adsorbate-free Mo(110), surface Mo atom (bonded to 10 Mo, and to P and Cl of the adsorbate; 0.1 Å above the adsorbate-free surface's top heavy atom) beside reacted PCl3 (split into P (on Mo) and 3 × Cl (on Mo)), coverage = 0.89/nm2 by PBEsol ΔSCF on r²SCAN+rVV10 geometries (remark: its lab check passed, but had no case like this; other products may be lower) => core-level Mo 3d5/2 binding energy (from the Fermi level, calibrated to one measured line) 227.83 eV, core-level Mo 3d5/2 binding-energy shift (relative to the substrate's own line) -0.07 eV